Computed values

According to r2SCAN+rVV10, a substrate-free Hf₀.₅Zr₀.₅O₂ film with a thickness of 6 cation layers, cut parallel to the (001) plane of the polar Pca21 crystal (polar axis c, Hf and Zr in alternate planes, 1×2 cell, with 2 × (OH⁻ added on the positive face and H⁺ added on the negative face), doped with 2 N for O and 1 O vacancy per 53 Å² cell, dopants in the outermost cation layer at the polarization's negative face) (remark: not checked against measurements; includes a lasting rearrangement of the host) has a mean change on doping in the bond vectors of cation layer 1 (counted from the polarization's positive face) of 0.00 Å, a mean change on doping in the bond vectors of cation layer 2 (counted from the polarization's positive face) of 0.01 Å, a mean change on doping in the bond vectors of cation layer 3 (counted from the polarization's positive face) of 0.02 Å, a mean change on doping in the bond vectors of cation layer 4 (counted from the polarization's positive face) of 0.06 Å, a mean change on doping in the bond vectors of cation layer 5 (counted from the polarization's positive face) of 0.25 Å and a mean change on doping in the bond vectors of cation layer 6 (counted from the polarization's positive face) of 0.69 Å.

At the rev-vdW-DF2 level, the band of the skeletal bend at CH bonded to two C and two Ta (mixed with the symmetric Ta-C stretch of CH bonded to two C and two Ta; the lower in wavenumber of 2 such; 2 modes per cell) at the reacting site after the step RuCp2 → Ru(C5H5)* + C5H5* on bare Ta(110) (1.2 nm² cell) (remark: not checked against measurements; the product may have lower forms) shows an infrared intensity (per cell, field normal to the surface) of 0.1 km/mol.

According to r2SCAN+rVV10, the band of the bend of OH bonded to two Al (the 2nd highest in wavenumber of 4 such; 2 modes per cell) at the reacting site before the step Ru(chd)(CO)3 → Ru(chd)(CO)2* + CO (chd = 1,3-cyclohexadiene) on hydroxyl-terminated α-Al₂O₃(0001) (15.3 μ-OH/nm²) (computational cell 1.4 nm² in area) (remark: such values missed their lab check in r2SCAN+rVV10) has a harmonic wavenumber of the band's lowest mode of 912 cm-1 and a harmonic wavenumber of the band's highest mode of 927 cm-1.

At the r2SCAN on HSE06 geometries level, Re_Si in 4H-SiC (polytype 4H, quasicubic (k) site of the Si sublattice, defect charge +2, total spin 1/2, local symmetry ≈ C1) shows a net spin on all the C atoms of 0.13 electrons, a net spin on all the Re atoms of 0.68 electrons and a net spin on all the Si atoms of 0.19 electrons.

At the ωB97M-V/SMD//B3LYP-D4 level, the first transition state in the aqueous cleavage of the Si-Si bond of Si(OH)2-Si on an edge of a ten-atom cage cut from silicon and capped with H, as on a (100) face (a cluster model of silicon) by HF2⁻ with NH4⁺ (3 further explicit waters, etchant at 1 mol/L, its parts already together, associative path; at this point: Si-F forms) shows a Si-Si Wiberg bond order (bond to the leaving group) of 0.91, an intrinsic atomic orbital charge on the central Si of 1.11 e, an intrinsic atomic orbital charge on the leaving Si of -0.01 e and a Si-F Wiberg bond order (forming bond) of 0.16.

At the r2SCAN+rVV10 level, layered hexagonal (held flat) GaN with Li on 4.17% of the cation sites and Ti on 8.33% of the cation sites (stress-free, one quasi-random Ga42Ti4Li2N48 cell) shows a mean Bader charge of Ga of 1.70 e, a mean Bader charge of Ti of 2.06 e, a mean Bader charge of Li of 0.88 e and a mean Bader charge of N of -1.70 e.

At the DFT (PBEsol) level, a single Cu adatom on monolayer WSe2 under 1.5% of biaxial tension (remark: the same calculation in r2SCAN+rVV10 missed its lab check on metal adatoms) shows an adsorption energy from the free atom (negative if bound) of -1.425 eV.

At the ωB97M-V//ωB97X-D3(BJ) level, the product complex of the gas-phase abstraction Pt(CH3)2(cod) + O → Pt(CH2)(CH3)(cod) + OH (triplet; cod: 1,5-cyclooctadiene) (remark: not checked against measurements) shows an enthalpy at 298 K relative to the separated reactants of -92.1 kJ/mol.

At the binary-encounter-Bethe (BEB) theory on G0W0 levels//ωB97X-D3(BJ) level, gaseous TeS (name: tellurium monosulfide) (remark: not checked against measurements) shows a total electron-impact ionization cross section at 70 eV of 9.32 Å², a total electron-impact ionization cross section at 100 eV of 8.45 Å², a total electron-impact ionization cross section at 200 eV of 6.07 Å², a total electron-impact ionization cross section at 500 eV of 3.29 Å² and a total electron-impact ionization cross section at 1000 eV of 1.93 Å².

At the ωB97M(2) with measured sublimation enthalpies and rev-vdW-DF2's formation energy of the solid level, the reaction ScCp3(g) + 1/2 Si2Cl6(g) + 3 H2(g) → ScSi(s) + 3 CpH(g) + 3 HCl(g) (remark: the same calculation in ωB97M-V missed its lab check) shows a reaction enthalpy at 298 K of 3.89 eV.

At the r2SCAN meta-GGA level, diffusion of the interstitial N along the coincidence interface of Si-terminated NiSi2(111) with Si-terminated 3C-SiC(111) (9:13 lattice match, 13.9° rotation, strains of 2.9% and 2.9% in SiC) (remark: this method missed its lab check; an idealized interface) shows a migration barrier (along [-101]) of 1.85 eV, a migration barrier (along [1-21]) of 1.85 eV, a migration barrier in the easiest direction minus the bulk's of 1.44 eV and a migration barrier in the easiest direction minus the bulk's, plus the segregation energy of -0.53 eV.

At the r2SCAN+rVV10 level, a single Fe adatom at a close-packed step on the Cu(100) surface shows a distance to the nearest Cu atom (at the step's foot) of 2.40 Å, a Bader charge (at the step's foot) of 0.36 e and a magnitude of its Hirshfeld spin moment (at the step's foot) of 3.35 μB.